Q: What does hybrid DFT (HSE06) give for ordered RbO<sub>4</sub>I<sub>0.5</sub>Br<sub>0.5</sub> (space group I-4m2, tetragonal) (external pressure of 5 GPa)?
A: The computed minimum direct band gap is 4.713 eV.